DFT results

A 2D sheet of ZrMoS4 in Cm (1 ML) was studied in PBE+D3(BJ), where its work function Φ equals 6.11 eV. A 2D sheet of LaZrBr2 in R3m (thickness of 2 layers) was studied in PBE+D3(BJ) (remark: doubtful), where its work function Φ equals 4.18 eV. A sheet of WMoTe4 in Pmn21 (2 layers) was studied in PBE+D3(BJ) (remark: doubtful: the result may have an error that comes from the set-up or the analysis), where its work function Φ equals 4.40 eV. The (100) surface of Li2AgF6 in P42/mnm (7.1 Å film) was studied in DFT-PBE, where its work function Φ equals 8.72 eV. TaW3(0001) surface in R-3m (4.6-Å-thick slab) was studied in DFT-r2SCAN, where its work function Φ equals 3.81 eV. Within DFT-r2SCAN, Ba2N(11-20) surface in R-3m (7.9-Å-thick slab) is found to have a work function Φ of 1.84 eV. Within DFT (LDA), the (11-20) surface of ZrMoN2 in P-6m2 (8.9 Å film) is found to have a work function Φ of 4.08 eV. The (010) surface of TiSi in Cmmm (10.3 Å film) was studied in DFT-PBEsol, where its work function Φ equals 3.72 eV. rock-salt TiN(110) surface in Fm-3m (4.5-Å-thick slab) was studied in DFT-PBEsol, where its work function Φ equals 3.30 eV. In experiments on TiN (Fm-3m), the work function is 3.74 eV. FeB-type HfSi(001) surface (7.8-Å-thick slab) was studied in WC, where its work function Φ equals 4.21 eV. A 2D sheet of TaNI in P3m1 (thickness of 2 layers) was studied in PBE+D3(BJ) (remark: doubtful), where its work function Φ equals 3.31 eV. NbRu2Ti(110) surface in Fm-3m (8.7-Å-thick slab) was studied in DFT-r2SCAN, where its work function Φ equals 4.53 eV.